Computed values

When Sn_Ga with added H near the a-SiO₂/a-InGaZnO₄ interface (6.3 Å into the amorphous InGaZnO4 from interface 1) is calculated with r²SCAN (remark: one site in one model; shallow levels aren't counted), the equilibrium charge state over the entire bandgap of amorphous InGaZnO₄ is 2 e.